| compound | space group | functional | result |
|---|---|---|---|
| tetragonal Fe₂PtCu | I4/mmm, no. 139 | r2SCAN meta-GGA | principal component of the electric field gradient at the platinum site -8.52 ×10²¹ V/m²; η_Q(Pt) 0.00 |
| MoNiPt2 | Pmmm | r2SCAN meta-GGA | principal component of the electric field gradient at the platinum site 6.77 ×10²¹ V/m²; η_Q(Pt) 0.63 |
| orthorhombic CaLaNiAu | Amm2, no. 38 | r2SCAN meta-GGA | principal component of the electric field gradient at the lanthanum site -3.13 ×10²¹ V/m²; η_Q(La) 0.88 |
| orthorhombic La₅Pd₂Au₂ | Cmce, no. 64 | r2SCAN meta-GGA | principal component of the electric field gradient at the gold site -19.1 ×10²¹ V/m²; η_Q(Au) 0.66 |
| tetragonal Mg₂IrAg | P4/mmm, no. 123 | r2SCAN meta-GGA | principal component of the electric field gradient at the iridium site -17.0 ×10²¹ V/m²; η_Q(Ir) 0.00 |
| hexagonal LaAuAs | P6₃/mmc, no. 194 | r2SCAN meta-GGA | principal component of the electric field gradient at the gold site -5.21 ×10²¹ V/m²; η_Q(Au) 0.00; Au NQCC (absolute value) 68.9 MHz; highest Au NQR frequency 34.5 MHz |
| monoclinic Hg₂Mo₅O₁₆ | P2/c, no. 13 | r2SCAN meta-GGA | principal component of the electric field gradient at the mercury site -32.2 ×10²¹ V/m²; η_Q(Hg) 0.13; Hg NQCC (absolute value) 301 MHz; highest Hg NQR frequency 151 MHz |
| BaPtZn3 | Cmcm | r2SCAN meta-GGA | principal component of the electric field gradient at the platinum site -10.6 ×10²¹ V/m²; η_Q(Pt) 0.10 |
| rhombohedral NaBa₃IrO₆ | R3̄c, no. 167 | r2SCAN meta-GGA | principal component of the electric field gradient at the iridium site 23.5 ×10²¹ V/m²; η_Q(Ir) 0.15; Ir NQCC (absolute value) 464 MHz; highest Ir NQR frequency 233 MHz |
| hexagonal RuIrB₂ | P6̄m2, no. 187 | r2SCAN meta-GGA | principal component of the electric field gradient at the ruthenium site -1.12 ×10²¹ V/m²; Ru NQCC (absolute value) 12.5 MHz; highest Ru NQR frequency 3.75 MHz; principal component of the electric field gradient at the iridium site -16.1 ×10²¹ V/m²; η_Q(Ir) 0.00 |
| tetragonal MgHf₂Pt₂ | P4/mbm, no. 127 | r2SCAN meta-GGA | principal component of the electric field gradient at the hafnium site 18.5 ×10²¹ V/m²; η_Q(Hf) 0.60 |
| hexagonal Y₃IrAu₂In₃ | P6̄2m, no. 189 | r2SCAN meta-GGA | principal component of the electric field gradient at the iridium site 16.3 ×10²¹ V/m²; η_Q(Ir) 0.00; Ir NQCC (absolute value) 321 MHz; highest Ir NQR frequency 161 MHz |